{"formula": "monoclinic CdZn₂Te₃", "sg": "Cc", "case": "(001) in-plane biaxial strain of -1.5%", "xc": "r²SCAN", "volume [Å³/atom]": 30.0}
{"formula": "monoclinic W₂TiC₃", "sg": "Cm", "xc": "r2SCAN+SOC", "volume [Å³/atom]": 10.5}
{"formula": "ZrNi2Si2", "sg": "I4/mmm", "xc": "LAK", "density of states within about 0.2 eV of the Fermi level [states/eV per atom]": 0.551}
{"formula": "monoclinic Rb₄HFBr₂", "sg": "P2/m", "xc": "SevenNet-0 (machine-learned potential)", "formation energy [eV/atom]": -1.59}
{"formula": "2H-AgAlO₂", "xc": "r²SCAN", "lattice constant a [Å]": 2.879, "lattice constant c [Å]": 12.25, "density [g/cm³]": 6.298, "mean distance to the nearest neighbour [Å]": 1.965, "shortest distance from Ag to its first shell of neighbours [Å]": 2.110, "longest distance from Ag to its first shell of neighbours [Å]": 2.110, "measured": "a = 2.896, c = 12.219 Å (2H, single crystal, X-ray diffraction)"}
{"formula": "rhombohedral NaBiSe₂", "sg": "R-3m", "xc": "GGA-PBEsol", "remark": "without LO-TO splitting", "highest zone-center phonon frequency [cm-1]": 166}
{"formula": "Ba2LaTaO6", "sg": "C2/m", "case": "at 2.5 GPa", "xc": "ωB97X", "theoretical band gap [eV]": 10.26}
{"formula": "monoclinic Au₂HgSiSSe₃", "sg": "Cm", "xc": "revM11", "theoretical band gap [eV]": 5.76}
{"formula": "L1₁-ordered PtCu", "xc": "rev-vdW-DF2", "lowest optical phonon at the zone centre (negative if imaginary) [cm⁻¹]": 107.2}
{"formula": "MoVP", "sg": "P-62m", "xc": "PBEsol+SOC", "density of states within about 0.2 eV of the Fermi level [states/eV per atom]": 0.795}
{"formula": "rhombohedral Cd₄SSe₂Te", "sg": "R3m", "case": "(10-10) in-plane biaxial strain of +2%", "xc": "DFT-LDA", "volume [Å³/atom]": 28.6}
{"formula": "monoclinic ScInS₃", "sg": "P2₁/m", "case": "-0.75% axial strain in the [010] direction", "xc": "HSE06+D3", "theoretical band gap [eV]": 2.81}